Calculated properties

1. ordered GaTe0.75Se0.25 (P3m1), at 4.5 GPa: r²SCAN+D3(BJ) lowest zone-center optical phonon frequency (negative if imaginary) 29.69 cm-1
2. GaZr3 (P63/mmc): PBEsol lowest zone-center optical phonon frequency (negative if imaginary) 78.21 cm-1
3. Co2Ru4NbTa (I4/mmm): PBEsol lowest zone-center optical phonon frequency (negative if imaginary) 74.39 cm-1
4. Zn4Cd3Se7 (R3m), +2% biaxial strain in the (0001) plane: HSE06 lowest zone-center optical phonon frequency (negative if imaginary) 23.15 cm-1
5. half-Heusler IrTiAs (F-43m), at 4 GPa: PBEsol lowest zone-center optical phonon frequency (negative if imaginary) 213.8 cm-1
6. KTaO3 (Pm-3m), +2% uniaxial strain along [111], other dimensions held: r2SCAN lowest zone-center optical phonon frequency (negative if imaginary) -111.8 cm-1
7. ordered HgSe0.6Te0.4 (R3m), on the lattice of Cd5Se3Te2: MACE-MPA-0 (machine-learned potential) lowest zone-center optical phonon frequency (negative if imaginary) 17.72 cm-1
8. TiRuHfSi2 (I-4m2), on the lattice of HfRuNiSi2: MACE-MPA-0 (machine-learned potential) lowest zone-center optical phonon frequency (negative if imaginary) 86.28 cm-1